DFT results

When a surface Zr atom (bonded to 6 O, and to Cl of the adsorbate; 1.6 Å below the adsorbate-free surface's top heavy atom) beside the adsorbed product of the step O-H* + SiH2Cl2 → O-SiH2Cl* + HCl on OH-terminated m-ZrO2(-111) (4.5 bridging OH nm⁻²) (adsorbed at an areal density of 0.75/nm²) is calculated with r²SCAN on r²SCAN+rVV10 geometries (remark: the product may have lower forms), the Bader charge of Zr (ground state) is 2.64 e and the Bader charge of Zr (with the core hole, counting its charge) is 2.69 e.